Relaxed structures from a DFT study of Ca on Al's site next to Zr on Al's site in AlN (P63mc)

They can include metastable forms, forms that only their symmetry keeps from distorting, and reference structures, such as a clean host or a free molecule. Many lattices were held, and may come from another functional. Learned potentials proposed many of the starting structures, and made any amorphous part.

A supercell with the defect (78 Al, 1 Ca, 80 N and 1 Zr atoms, charge +1, net moment 1 μB), relaxed in HSE06:
160
Lattice="-12.4285 0 0 6.2142 -5.3817 9.9579 -1.5536 13.4542 0" pbc="T T T"
Al -7.74 4.5 0.01
Al -4.66 4.485 0.003
Al -1.574 4.511 0.004
Al -9.297 7.137 0.001
Al -3.131 7.147 0.008
Al -6.21 7.175 0.005
Al -1.598 9.729 0.022
Al -4.677 9.857 0.001
Al -3.241 12.595 0.028
N -7.611 -0.802 1.844
N -10.878 9.681 1.841
N -4.622 -0.886 1.892
N -1.572 -0.89 1.898
N -9.314 1.793 1.9
N -6.18 1.824 1.894
N -3.099 1.801 1.896
N -0.018 1.828 1.897
N -10.876 4.476 1.893
N -7.751 4.481 1.917
N -4.65 4.499 1.906
N -1.567 4.49 1.902
N -9.3 7.126 1.907
N -0.019 7.137 1.893
N -6.211 7.177 1.912
N -3.115 7.177 1.908
N -7.771 9.871 1.901
N -4.662 9.869 1.905
N -1.553 9.863 1.901
N -10.995 -0.837 2.053
Zr -10.852 11.649 2.407
Al -4.644 0.907 2.487
Al -1.55 0.914 2.495
Al -10.903 0.966 2.518
Al -7.726 0.965 2.486
Al -9.32 3.594 2.48
Al -6.191 3.6 2.491
Al -3.107 3.591 2.494
Al -0.012 3.609 2.49
Al -10.878 6.26 2.478
Al -7.745 6.263 2.509
Al -4.663 6.282 2.509
Al -1.571 6.266 2.495
Al -9.287 8.901 2.479
Al -0.029 8.901 2.495
Al -6.212 8.963 2.499
Al -3.12 8.96 2.501
Al -7.694 11.67 2.488
Al -4.661 11.659 2.503
Al -1.621 11.652 2.549
N -6.209 -1.784 4.379
N -3.107 -1.788 4.389
N -0.024 -1.806 4.426
N -7.764 0.902 4.383
N -4.656 0.895 4.386
N -1.549 0.897 4.39
N 1.548 0.921 4.412
N -9.327 3.586 4.377
N -6.203 3.583 4.388
N -3.107 3.586 4.393
N -0.006 3.595 4.389
N -7.758 6.281 4.426
N -4.667 6.283 4.418
N -1.561 6.28 4.392
N 1.544 6.275 4.374
N -9.326 8.972 4.369
N -6.214 8.966 4.408
N -3.104 8.967 4.389
N -0.001 8.97 4.387
N -9.31 -1.799 4.479
Al -7.767 4.459 4.946
Al -9.34 7.178 4.946
Al -7.737 -0.875 5.014
Al -4.653 -0.893 4.987
Al -1.565 -0.889 5.002
Al 1.525 -0.877 4.99
Al -9.321 1.798 4.982
Al -6.204 1.792 4.978
Al -3.104 1.791 4.978
Al -0.008 1.808 4.992
Al -4.656 4.479 4.986
Al -1.556 4.485 4.979
Al 1.55 4.482 4.969
Al -6.205 7.181 5.024
Al -3.106 7.177 4.987
Al -0.006 7.169 4.973
Al 1.553 9.835 5.017
Al -7.776 9.875 4.964
Al -4.651 9.876 4.972
Al -1.557 9.859 4.999
N -6.241 -3.566 6.847
N -3.083 -3.566 6.85
N -7.779 4.441 6.836
N -9.356 7.191 6.835
N 0.009 -3.588 6.887
N 3.106 -3.593 6.897
N -7.767 -0.885 6.89
N -4.658 -0.9 6.883
N -1.549 -0.891 6.887
N 1.548 -0.893 6.882
N -6.212 1.782 6.876
N -3.102 1.779 6.873
N -0.002 1.799 6.885
N 3.104 1.785 6.876
N -4.656 4.466 6.886
N -1.551 4.482 6.876
N 1.552 4.484 6.871
N -3.097 7.182 6.883
N -0.002 7.181 6.864
N -6.224 7.174 6.993
Al -7.838 6.234 7.31
Al -6.219 3.573 7.444
Al 1.537 6.277 7.444
Al -6.212 9.066 7.443
Al -6.217 -1.779 7.477
Al -3.097 -1.781 7.481
Al 0.001 -1.791 7.473
Al 3.104 -1.786 7.462
Al -7.772 0.903 7.474
Al -4.655 0.894 7.469
Al -1.547 0.896 7.476
Al 1.548 0.896 7.469
Al -3.09 3.565 7.459
Al 0 3.587 7.47
Al 3.091 3.569 7.453
Al -4.604 6.246 7.501
Al -1.54 6.274 7.455
Al -3.105 8.983 7.46
Al -0.001 8.967 7.476
Al 3.112 8.974 7.461
N 4.265 6.048 9.216
N -4.66 -4.172 9.275
N -6.229 3.579 9.349
N -1.496 6.268 9.347
N 1.518 6.265 9.346
N -1.546 -4.461 9.356
N 1.565 -4.481 9.372
N 4.679 -4.483 9.369
N 0.012 -1.79 9.371
N 3.105 -1.786 9.365
N -6.246 -1.722 9.367
N -3.072 -1.733 9.376
N -4.656 0.904 9.369
N -1.529 0.894 9.372
N 1.545 0.888 9.369
N 4.645 0.915 9.37
N -3.06 3.524 9.354
N 3.064 3.546 9.359
N 0.003 3.582 9.371
N -4.456 6.156 9.394
Ca -6.367 7.186 9.751
Al -3.092 -3.524 9.946
Al -4.614 4.388 9.894
Al -1.547 4.478 9.944
Al -3.019 7.195 9.895
Al 0.012 -3.574 9.953
Al 3.11 -3.569 9.956
Al -6.219 -3.496 9.954
Al -4.657 -0.891 9.95
Al -6.216 1.772 9.951
Al -0.001 7.187 9.956
